Computed values

Crystal & Symmetry & Theory & Electron effective mass [m₀] & lab value \\
\hline
BiGd3I4O4 & Amm2, No. 38 & r²SCAN+rVV10 & 4.10 & - \\
C12H12NaO12Y & C2221 & r²SCAN+rVV10 & 3.50 & - \\
C13H10Br2N2O & P21212, No. 18 & r²SCAN+rVV10 & 4.10 & - \\
C28H24Co2N6O12 & P-1 & r²SCAN+rVV10 & 3.80 & - \\
Ga23N5O27 & P1, No. 1 & r2SCAN & 0.26 & - \\
C7H9NO4S & P-1, No. 2 & r²SCAN+rVV10 & 3.50 & - \\
K2AgCl2F2 & Cmce & r2SCAN & 1.80 & - \\
O9P2Sr2V & Cc, No. 9 & r²SCAN+U & 2.90 & - \\
B12Cs3H12I & R-3m, No. 166 & r2SCAN & 0.43 & - \\
V4Co5As5 & I-4 & r2SCAN & 1.20 & - \\
PbNiMo2O8 & P-3m1 & r²SCAN+U & 2.20 & - \\
Bi2CaO4 & C2/m, No. 12 & r²SCAN+rVV10 & 0.51 & - \\
Cl6CoKRu & C2, No. 5 & r²SCAN+U+rVV10 & 36.00 & - \\
Rb3GaS3 & C2/m & r²SCAN+rVV10 & 0.35 & - \\
Cs3La2YO6 & C2/m & r2SCAN & 0.54 & - \\
Cu2O8Ti3 & C2/m, No. 12 & r2SCAN & 4.40 & - \\
Cs3KCu2As2 & Pm & r²SCAN+rVV10 & 0.43 & - \\
FrFePO4·6H2O & Imm2, No. 44 & r²SCAN+U & 0.48 & - \\
RaCuScS3 & Cmcm & r2SCAN & 0.70 & - \\
Cl6CrNaSc & C2/c, No. 15 & r²SCAN+U+rVV10 & 40.00 & - \\
O10Sn3Ti2 & Cmm2, No. 35 & r2SCAN & 2.10 & - \\
Bi4PbTe7 & P-3m1, No. 164 & r²SCAN+rVV10 & 0.26 & electron mass = 0.29 m_e (298 K, effective carrier mass, strongly degenerate n-type, plasma-edge reflectivity) \\
InNa2O4Y & P2/m, No. 10 & r2SCAN & 0.35 & - \\
AgRb2Sb & Cmcm, No. 63 & r²SCAN+rVV10 & 0.44 & - \\